crystal, symmetry, case, method, remark, isotropic hyperfine constant a(²⁹Si) [MHz], axial spin-dipolar term b of the ²⁹Si A-tensor (A∥ = a_iso + 2b) [MHz]
β-Si3N4, P63/m, "Si on N's site next to interstitial H, charge +1, spin 1/2, on the N site with 3 Si at a mean 1.74 Å, about Cs symmetry, nucleus: Si with 4 N at 1.68 to 1.97 Å and 1 Si at 2.36 Å, 2.36 Å from the atom with the most spin", HSE06 hybrid DFT, this charge is never the stable one; the isotropic part lacks core polarization, 8.47, -13.9
4H-SiC, -, "Si_C-Hᵢ complex, 4H polytype, charge 0, spin 1/2, on the hexagonal site of C, about Cs symmetry, nucleus: Si with 3 C at 1.85 to 1.88 Å and 1 Si at 2.19 Å, 3.81 Å from the atom with the most spin", r²SCAN on HSE06 geometries, this charge is never the stable one; the isotropic part lacks core polarization, -146, -22.8
diamond cubic Si, -, "Mg_Si, charge -1, spin 1/2, about C3v symmetry, nucleus: Si with 3 Si at 2.32 to 2.34 Å and 1 Mg at 2.51 Å, 4.17 Å from the atom with the most spin, mean of 3 alike", r²SCAN on HSE06 geometries, "rough, as it's sensitive to the k-mesh; the isotropic part lacks core polarization", -12.2, -3.95